DFT results

a-InGaZnO4 obtained at a quenching rate of 3 K ps⁻¹, In atom (bonded to 5 O at 2.08 to 2.19 Å), pristine, quenched model 2; LAK on r2SCAN geometries (remark: such values missed their lab check, which had only other elements; a learned potential made the glass); ¹¹⁵In nuclear quadrupole coupling constant (C_Q): -137 MHz
amorphous In-Ga-Zn oxide (In:Ga:Zn = 10:1:1), In atom (bonded to 5 O; 3.73 Å from the defect) at an O vacancy holding two H (charge +2; as one H on metal and a hydroxyl; the missing O was bonded to 3 In; nearest metals In at 1.8 Å, In at 2.3 Å, In at 2.3 Å, In at 3.2 Å and In at 3.6 Å); HSE06 on r2SCAN geometries (remark: such values missed their lab check, which had only other elements; a learned potential made the glass); ¹¹⁵In nuclear quadrupole coupling constant (C_Q): 349 MHz
amorphous In-Ga-Zn oxide (In:Ga:Zn = 2:2:1), In atom (neighbours O at 2.02, 2.09, 2.21, 2.30, 2.32 and 2.34 Å; nearest metal Ga at 3.04 Å; 2.71 Å from the defect) at interstitial H (charge +1; as a hydroxyl; nearest metals In at 2.3 Å, In at 2.6 Å, In at 2.7 Å, In at 2.7 Å and Ga at 3.0 Å); LAK on r2SCAN geometries (remark: such values missed their lab check, which had only other elements; a learned potential made the glass; includes a lasting rearrangement of the glass); ¹¹⁵In nuclear quadrupole coupling constant (C_Q): -365 MHz; η (EFG): 0.34
amorphous phase of In-Ga-Zn-O with 4:1:1 cation stoichiometry, In atom (bonded to 6 O; 3.72 Å from the defect) at an O vacancy (charge +2; the missing O was bonded to 3 In and 1 Zn; nearest metals In at 2.3 Å, In at 2.4 Å, In at 2.4 Å, Zn at 2.7 Å and Ga at 3.6 Å); r²SCAN (remark: such values missed their lab check, which had only other elements; a learned potential made the glass; includes a lasting rearrangement of the glass); ¹¹⁵In nuclear quadrupole coupling constant (C_Q): 217 MHz; η (EFG): 0.41
amorphous phase of In-Ga-Zn-O with 1:3:2 cation stoichiometry, In atom (bonded to 6 O at 2.04 to 2.48 Å), pristine, quenched model 1; r2SCAN with semicore states (remark: such values missed their lab check, which had only other elements; a learned potential made the glass); ¹¹⁵In nuclear quadrupole coupling constant (C_Q): 360 MHz
non-crystalline In-Ga oxide of metal composition In:Ga = 2:1, In atom (with a share of the trapped electrons; neighbours O at 2.17, 2.18 and 2.19 Å; nearest metal In at 2.90 Å; 3.46 Å from the defect) at interstitial H (charge -1; as a hydroxyl; nearest metals Ga at 2.4 Å, In at 2.6 Å, In at 2.6 Å, Ga at 2.8 Å and In at 2.9 Å); HSE06 on r2SCAN geometries (remark: such values missed their lab check, which had only other elements; a learned potential made the glass; metals trap two of the electrons, and in HSE06 such forms are almost never as stable as charge +1); ¹¹⁵In nuclear quadrupole coupling constant (C_Q): -349 MHz; η (EFG): 0.42
amorphous phase of In-Ga-Zn-O with 5:1:6 cation stoichiometry, In atom (bonded to 6 O at 2.12 to 2.41 Å), pristine, quenched model 4; HSE06 on r2SCAN geometries (remark: such values missed their lab check, which had only other elements; a learned potential made the glass); ¹¹⁵In nuclear quadrupole coupling constant (C_Q): -138 MHz
In2O3 in the amorphous phase, In atom (neighbours O at 2.12, 2.15, 2.30, 2.33, 2.39 and 2.54 Å; H at 1.84 Å; nearest metal In at 3.14 Å; 1.84 Å from the defect) at an O vacancy holding two H (charge 0; as two H on metals; the missing O was bonded to 4 In; nearest metals In at 2.0 Å, In at 2.2 Å, In at 2.3 Å, In at 2.6 Å and In at 3.7 Å); HSE06 on r2SCAN geometries (remark: such values missed their lab check, which had only other elements; a learned potential made the glass); ¹¹⁵In nuclear quadrupole coupling constant (C_Q): 240 MHz; η (EFG): 0.82
amorphous phase of In-Ga-Zn-O with 5:1:3 cation stoichiometry, In atom (bonded to 5 O; 2.12 Å from the defect) at an O vacancy (charge +2; the missing O was bonded to 3 In; nearest metals In at 2.1 Å, In at 2.4 Å, In at 2.5 Å, Ga at 3.1 Å and Zn at 3.5 Å); r²SCAN (remark: such values missed their lab check, which had only other elements; a learned potential made the glass); ¹¹⁵In nuclear quadrupole coupling constant (C_Q): -130 MHz; η (EFG): 0.40
amorphous In-Ga-Zn oxide (In:Ga:Zn = 2:1:1), In atom (bonded to 5 O at 2.06 to 2.36 Å), defect-free, quenched sample 2; LAK on r2SCAN geometries (remark: such values missed their lab check, which had only other elements; a learned potential made the glass); ¹¹⁵In nuclear quadrupole coupling constant (C_Q): 243 MHz
amorphous phase of In-Ga-Zn-O with 1:1:4 cation stoichiometry, In atom (bonded to 5 O at 2.06 to 2.15 Å), pristine, quenched model 4; r2SCAN with semicore states (remark: such values missed their lab check, which had only other elements; a learned potential made the glass); ¹¹⁵In nuclear quadrupole coupling constant (C_Q): 220 MHz
amorphous In-Ga-Zn oxide (In:Ga:Zn = 3:1:1), In atom (bonded to 6 O; 3.13 Å from the defect) at an O vacancy holding two H (charge +2; as one H on metal and a hydroxyl; the missing O was bonded to 1 In and 3 Zn; nearest metals In at 2.0 Å, Zn at 2.1 Å, Zn at 2.3 Å, Zn at 2.8 Å and Zn at 3.1 Å); LAK on r2SCAN geometries (remark: such values missed their lab check, which had only other elements; a learned potential made the glass); ¹¹⁵In nuclear quadrupole coupling constant (C_Q): 238 MHz
non-crystalline In-Ga oxide of metal composition In:Ga = 1:2, In atom (bonded to 6 O at 2.09 to 2.28 Å), pristine, quenched model 2; LAK on r2SCAN geometries (remark: such values missed their lab check, which had only other elements; a learned potential made the glass); ¹¹⁵In nuclear quadrupole coupling constant (C_Q): 181 MHz
non-crystalline In-Zn oxide of metal composition In:Zn = 2:1, In atom (bonded to 6 O at 2.12 to 2.39 Å), pristine, quenched model 2; HSE06 on r2SCAN geometries (remark: such values missed their lab check, which had only other elements; a learned potential made the glass); ¹¹⁵In nuclear quadrupole coupling constant (C_Q): 232 MHz
non-crystalline In-Ga oxide of metal composition In:Ga = 3:1, In atom (bonded to 5 O at 2.05 to 2.24 Å) (the higher in coupling of 2 such), pristine, quenched model 3; r2SCAN with semicore states (remark: such values missed their lab check, which had only other elements; a learned potential made the glass); ¹¹⁵In nuclear quadrupole coupling constant (C_Q): 349 MHz
amorphous phase of In-Ga-Zn-O with 2:3:1 cation stoichiometry, In atom (bonded to 5 O; 3.44 Å from the defect) at an O vacancy holding two H (charge 0; as two H on metals; the missing O was bonded to 2 In, 1 Ga and 1 Zn; nearest metals In at 1.8 Å, Ga at 2.1 Å, Zn at 2.4 Å, In at 2.4 Å and In at 3.4 Å); LAK on r2SCAN geometries (remark: such values missed their lab check, which had only other elements; a learned potential made the glass); ¹¹⁵In nuclear quadrupole coupling constant (C_Q): -155 MHz
non-crystalline In-Zn oxide of metal composition In:Zn = 1:1, In atom (bonded to 6 O at 2.09 to 2.33 Å), pristine, quenched model 4; LAK on r2SCAN geometries (remark: such values missed their lab check, which had only other elements; a learned potential made the glass); ¹¹⁵In nuclear quadrupole coupling constant (C_Q): -237 MHz
non-crystalline In-Zn oxide of metal composition In:Zn = 5:1, In atom (bonded to 5 O; 3.84 Å from the defect) at an O vacancy (charge +2; the missing O was bonded to 3 In; nearest metals In at 2.0 Å, In at 2.3 Å, In at 2.7 Å, In at 3.2 Å and In at 3.3 Å); LAK on r2SCAN geometries (remark: such values missed their lab check, which had only other elements; a learned potential made the glass); ¹¹⁵In nuclear quadrupole coupling constant (C_Q): -352 MHz
amorphous In-Ga oxide (In:Ga = 1:1), In atom (bonded to 5 O; 3.50 Å from the defect) at interstitial H (charge +1; as a hydroxyl; nearest metals In at 2.7 Å, Ga at 2.7 Å, In at 2.7 Å, Ga at 2.8 Å and In at 2.9 Å); r²SCAN (remark: such values missed their lab check, which had only other elements; a learned potential made the glass; includes a lasting rearrangement of the glass); ¹¹⁵In nuclear quadrupole coupling constant (C_Q): 282 MHz; η (EFG): 0.52
amorphous phase of In-Ga-Zn-O with 2:1:2 cation stoichiometry, In atom (bonded to 6 O at 2.08 to 2.40 Å), pristine, quenched model 2; LAK on r2SCAN geometries (remark: such values missed their lab check, which had only other elements; a learned potential made the glass); ¹¹⁵In nuclear quadrupole coupling constant (C_Q): 253 MHz